Simulation summary

When a Zn atom (neighbours O at 1.94, 1.94, 2.02 and 2.13 Å; H at 1.73 Å; nearest metal Zn at 2.66 Å; 1.73 Å from the defect) at interstitial H (charge 0; as H on metal; nearest metals Zn at 1.7 Å, In at 2.7 Å, In at 2.7 Å, In at 2.8 Å and In at 3.0 Å) in amorphous 4:1:1 indium-gallium-zinc oxide is calculated with r2SCAN meta-GGA (remark: a learned potential made the glass; the isotropic part lacks core polarization; this form is never the stable one in HSE06), the contact hyperfine coupling to the Zn-67 nucleus is -79.9 MHz, the principal ⁶⁷Zn HFCC (smallest in magnitude) is -65.5 MHz, the ⁶⁷Zn hyperfine principal value (intermediate in magnitude) is -76.6 MHz and the principal ⁶⁷Zn hyperfine coupling constant of largest magnitude is -97.7 MHz.